Simulation summary

1. Rb$_{3}$K$_{2}$AgBr$_{6}$ [No. 12]: r2SCAN+rVV10 shifted to the HSE06 gap refractive index in the long-wavelength limit 1.68, ion-clamped dielectric constant 2.82, refractive index at a wavelength of 589 nm 1.71, double refraction at long wavelengths 0.001, 589 nm birefringence 0.001, Abbe number 35
2. Ag$_{4}$OF$_{2}$ [No. 12]: r²SCAN plasma frequency ω$_{p}$ 0.96 eV, √⟨v_F²⟩ 3.46 ×10⁵ m/s, ρ·λ 228 ×10⁻¹⁶ Ω m², minimum plasma frequency 0.56 eV, largest principal plasma frequency 1.45 eV, ρ × λ (best axis) 117 ×10⁻¹⁶ Ω m²
3. CrMnB$_{4}$ [No. 71]: r²SCAN plasma frequency ω$_{p}$ 3.50 eV, √⟨v_F²⟩ 3.65 ×10⁵ m/s, ρ·λ 15.9 ×10⁻¹⁶ Ω m², minimum plasma frequency 3.35 eV, largest principal plasma frequency 3.65 eV, ρ × λ (best axis) 15.1 ×10⁻¹⁶ Ω m²
4. YAgCr$_{2}$O$_{8}$ [No. 119]: r²SCAN incompressibility 98 GPa
5. Sr$_{3}$Pd$_{2}$Au$_{3}$ [No. 63]: r²SCAN electric field gradient V$_{zz}$ at Pd 7.24 ×10²¹ V/m², quadrupole asymmetry parameter for palladium 0.47, Pd NQCC (absolute value) 116 MHz, highest Pd NQR frequency 33.4 MHz
6. Ta$_{3}$Nb$_{5}$ [No. 123]: r²SCAN L* 74, CIELAB red-green coordinate a* 2, yellowness (b*) -4, CIELAB chroma C* 4
7. Sc$_{3}$NiSi$_{2}$ [No. 62]: r²SCAN incompressibility 97 GPa
8. Ge$_{2}$ON$_{2}$ [No. 9]: r2SCAN with spin–orbit coupling r2SCAN band gap with spin-orbit coupling 3.20 eV
9. Ba$_{4}$FeRh$_{2}$O$_{9}$ [No. 150]: r2SCAN+U ΔH$_{f}$ -2.2 eV atom⁻¹
10. Ti3ZnB4 [Pmmm]: r²SCAN ΔH$_{f}$ -0.9 eV atom⁻¹
11. CsCl-type RuSi [Pm-3m]: r²SCAN incompressibility 281 GPa
12. H$_{2}$SO$_{5}$ [No. 61]: r2SCAN with spin–orbit coupling SOC-induced valence-band spin splitting 0.00 meV, linear spin-splitting coefficient for holes 0.00 eV Å, energy separation of the spin-split conduction bands 0.00 meV, CB spin-splitting coefficient α 0.00 eV Å
13. Y3MgIr8 [R3m]: r²SCAN plasma frequency ω$_{p}$ 2.79 eV, √⟨v_F²⟩ 2.61 ×10⁵ m/s, ρ·λ 18.0 ×10⁻¹⁶ Ω m², minimum plasma frequency 2.63 eV, largest principal plasma frequency 2.87 eV, ρ × λ (best axis) 17.0 ×10⁻¹⁶ Ω m²
14. Ti$_{2}$Ni$_{9}$Si [No. 123]: r²SCAN spectral extent of optical hyperbolicity 0.00 eV, average imaginary part of the interband relative permittivity (800–2500 nm) 46
15. Ca$_{2}$ThNpN$_{4}$ [No. 10]: r²SCAN ΔH$_{f}$ -1.6 eV atom⁻¹
16. BaPdCuP$_{2}$ [No. 119]: r²SCAN abs. cross section per particle volume (small sphere in water, 400–700 nm) 17 μm²/μm³, abs. cross section per particle volume (small sphere in water, 700–1350 nm) 9.0 μm²/μm³